Calculated properties

Compound  Symmetry  Theory  Result
Ni12Pt3Cu  P4/mmm  r2SCAN + SOC  Cu orbital magnetic moment (spin quantization axis along [110]) 0.005 Bohr magnetons
TiFeAl  Pnma  r2SCAN + SOC  orbital magnetic moment of titanium with spins along the a axis -0.016 Bohr magnetons; orbital magnetic moment of iron with spins along the a axis 0.042 Bohr magnetons; μ_orb of Ti (spins ∥ c) -0.018 Bohr magnetons; μ_orb of Fe (spins ∥ c) 0.053 Bohr magnetons
Mn2Ni9Sn  P4/mmm  r2SCAN + SOC  μ_orb of Mn (spins ∥ c) 0.014 Bohr magnetons; orbital magnetic moment of manganese with spins along the a axis 0.014 Bohr magnetons
Y2IrO6  P42/mnm  r2SCAN + SOC  μ_orb of Ir (spins ∥ c) -0.011 Bohr magnetons; Ir orbital magnetic moment (spin quantization axis along [1 −1 0]) -0.033 Bohr magnetons
V6CrMn  Amm2  r2SCAN + SOC  μ_orb of Cr (spins ∥ c) -0.005 Bohr magnetons; μ_orb of Mn (spins ∥ c) 0.010 Bohr magnetons; orbital magnetic moment of chromium with spins along the a axis -0.006 Bohr magnetons; orbital magnetic moment of manganese with spins along the a axis 0.011 Bohr magnetons
V2Fe3Si  P63/mmc  r2SCAN + SOC  μ_orb of Fe (spins ∥ c) 0.041 Bohr magnetons; orbital magnetic moment of iron with spins along the a axis 0.043 Bohr magnetons
Ni14IrPt  Amm2  r2SCAN + SOC  orbital magnetic moment of iridium with spins along the a axis 0.059 Bohr magnetons; orbital magnetic moment of platinum with spins along the a axis 0.049 Bohr magnetons; μ_orb of Ir (spins ∥ c) 0.066 Bohr magnetons; μ_orb of Pt (spins ∥ c) 0.066 Bohr magnetons
Ag2Cr2SiS6  C2/m  r2SCAN + SOC  orbital contribution to the Cr magnetic moment with spins oriented along [1 0 −0.12] -0.016 Bohr magnetons; Cr orbital moment for magnetization along the b axis -0.018 Bohr magnetons